First-principles data

formula; space group; case; theory; remark; result
(001)-oriented Cu3 Ni2 surface; Immm; 12.4 Å film; optB88-vdW; doubtful; density of states within about 0.2 eV of the Fermi level 0.804 states/eV per atom
Be2MnCo; Fm-3m; (110) surface, 5.6 Å film; DFT (PBEsol); -; "density of states within about 0.2 eV of the Fermi level 0.668 states/eV per atom; spin polarisation near the Fermi level -26.48 %; largest spin moment on one atom 2.914 μB"
CoNiSi4; P4/nmm; (100) surface, 3.8 Å film; DFT (PBEsol); -; density of states within about 0.2 eV of the Fermi level 0.518 states/eV per atom
(001)-oriented C2 Hf3 N1 surface; I4/mmm; 6.9 Å film; WC; -; density of states within about 0.2 eV of the Fermi level 0.211 states/eV per atom
(100)-oriented Ag2 Cu1 Sn1 surface; Pmn2₁; 9.2 Å film; DFT (PBE); -; density of states within about 0.2 eV of the Fermi level 0.234 states/eV per atom
(001)-oriented NaCl-type ScSe surface; -; 13.5 Å film; DFT (PBE); -; density of states within about 0.2 eV of the Fermi level 0.588 states/eV per atom
(110)-oriented Au4 Cr1 surface; I4/m; 4.6 Å film; r2SCAN meta-GGA; -; "density of states within about 0.2 eV of the Fermi level 0.413 states/eV per atom; spin polarisation near the Fermi level 36.63 %; largest spin moment on one atom 3.892 μB"
Co1 H3 Zr1; Cmcm; -; DFT (PBEsol); -; "density of states within about 0.2 eV of the Fermi level 0.465 states/eV per atom; spin polarisation near the Fermi level 4.26 %; largest spin moment on one atom 0.268 μB"
(100)-oriented B2 Sc1 Ta1 surface; Pmn2₁; 4.7 Å film; DFT (PBEsol); -; density of states within about 0.2 eV of the Fermi level 0.550 states/eV per atom
(110)-oriented Ni3 Sn4 surface; C2/m; 7.8 Å film; DFT (PBE); -; density of states within about 0.2 eV of the Fermi level 0.675 states/eV per atom
(100)-oriented Ca1 Sb2 surface; Cmcm; 11.4 Å film; DFT (PBE); -; density of states within about 0.2 eV of the Fermi level 0.457 states/eV per atom
NiAl; R-3m; (10-10) surface, 3.9 Å film; DFT (PBEsol); -; density of states within about 0.2 eV of the Fermi level 0.699 states/eV per atom
(100)-oriented alpha-WP₂ surface; -; 7.4 Å film; r2SCAN meta-GGA; -; density of states within about 0.2 eV of the Fermi level 0.519 states/eV per atom
(111)-oriented gamma′-TaCo₃ surface; -; 8.3 Å film; DFT (PBE); -; density of states within about 0.2 eV of the Fermi level 1.498 states/eV per atom
Nb1 S1 Se1; R3m; two-dimensional (2D) nanosheet, 2 layers; DFT (PBE); -; density of states within about 0.2 eV of the Fermi level 0.889 states/eV per atom
(001)-oriented lacunar spinel V₄GaS₈ surface; F4̄3m; 14.4 Å film; r2SCAN meta-GGA; -; "density of states within about 0.2 eV of the Fermi level 0.130 states/eV per atom; spin polarisation near the Fermi level -94.34 %; largest spin moment on one atom 1.457 μB"
TaMoSe4; Cm; sheet, 2 layers; DFT (PBEsol); -; density of states within about 0.2 eV of the Fermi level 0.585 states/eV per atom
(110)-oriented C5 Hf4 Nb1 surface; I4/mmm; 9.1 Å film; rev-vdW-DF2; -; density of states within about 0.2 eV of the Fermi level 0.206 states/eV per atom
(001)-oriented FeB-type TiSi surface; Pnma; 7.5 Å film; DFT (PBE); -; density of states within about 0.2 eV of the Fermi level 1.078 states/eV per atom
VTaC2; -; (11-20) film, about 9 Å thick ({110} on the underlying cubic axes), with W for the outermost V; WC; -; density of states within about 0.2 eV of the Fermi level 0.442 states/eV per atom
(111)-oriented Ag surface; -; 16.4 Å film; DFT (PBEsol); -; density of states within about 0.2 eV of the Fermi level 0.283 states/eV per atom
Hf1 Pd2; -; slab model of the (110) surface, about 10 Å thick, with Mg for the outermost Pd; DFT (PBE); -; density of states within about 0.2 eV of the Fermi level 0.627 states/eV per atom
(010)-oriented Bi1 Ga1 Ni2 surface; Pmc2₁; 12.0 Å film; RPBE; -; density of states within about 0.2 eV of the Fermi level 0.433 states/eV per atom
rutile VO₂; -; -; r2SCAN meta-GGA; -; "density of states within about 0.2 eV of the Fermi level 0.432 states/eV per atom; spin polarisation near the Fermi level 100 %; largest spin moment on one atom 0.879 μB"